Crystal & Symmetry & Method & Result \\
\hline
La4Bi2AsS & Imma & r2SCAN+rVV10 & DOS at E$_{F}$ 0.36 per eV per atom \\
TiSbS$_{2}$ & R-3m & r2SCAN & CIE 1976 lightness 77; colour parameter a* -3; CIE 1976 b* coordinate 4; chroma in the CIE L*a*b* colour space 5 \\
BaYAgSeS2 & Cmcm & r2SCAN + spin-orbit coupling & SOC-corrected r2SCAN band gap 1.80 eV \\
Sm$_{2}$LaRb$_{3}$Te$_{6}$ & C2/m & r2SCAN+rVV10 & electron DOS effective mass 1.4 m_e; effective density of states in the conduction band at 300 K 3.9e+19 per cm³; energy separation to the next conduction band 0.19 eV; valence-band hole effective mass 0.62 m_e; m*$_{DOS}$,h 1.2 m_e; effective DOS N$_{v}$ (T = 300 K) 3.2e+19 per cm³ \\
Mg5Rh4Ir & P4/mmm & r2SCAN & per-atom electron population of the occupied Rh(4d) states 8.8; occupied Rh 4d band center relative to the Fermi level -1.72 eV; per-atom electron population of the occupied Ir(5d) states 8.6; occupied Ir 5d band center relative to the Fermi level -1.93 eV \\
PaMg$_{2}$Tl$_{3}$S$_{6}$ & C2/m & r2SCAN & electron effective mass at 6° from the normal to the ab plane 1.6 m_e; electron effective mass at 6° from the a axis 3.5 m_e; electron effective mass along [010] 3.6 m_e \\
Sn$_{2}$AuPd$_{3}$Sb$_{6}$ & R-3 & r2SCAN & calculated VBM–CBM gap 0.0 eV \\
BaPu2Se4 & Cmcm & r2SCAN+rVV10 & electron effective mass m* 1.20 m_e \\
BiCd$_{4}$O$_{10}$B$_{3}$ & Cm & r2SCAN & distance between the nearest boron and oxygen atoms 1.37 Å; distance between the nearest cadmium and oxygen atoms 2.25 Å; distance between the nearest bismuth and oxygen atoms 2.30 Å \\
AgPdLa & P-62m & r2SCAN & mean atoms-in-molecules (AIM) charge on La 1.50 e; mean atoms-in-molecules (AIM) charge on Pd -1.00 e; mean atoms-in-molecules (AIM) charge on Ag -0.49 e \\
Ag2Zn3Ga8 & Cmmm & r2SCAN & volume-normalised absorption cross-section of a small spherical particle in water over 400–700 nm 7.4 μm²/μm³; volume-normalised absorption cross-section of a small spherical particle in water over 700–1350 nm 1.9 μm²/μm³ \\
NaMn2Mo2O10H3 & C2/m & r2SCAN+U & hole mass along the b-axis 1.8 m_e; hole effective mass at 6° from the normal to the bc plane 28 m_e \\